Simulation summary

Within TM, ScTiN2 [P4/mmm] is found to have a formation energy from the elements of -1.9 eV atom⁻¹.

Within HSE06 hybrid DFT, SrMgTi2N4 [P4mm] is found to have a formation energy from the elements of -1.3 eV atom⁻¹.